formula  space group  case  theory  average volume per atom [Å³/atom]
TaMo5  Cmmm  at 15 GPa  EAM (force field)  15.1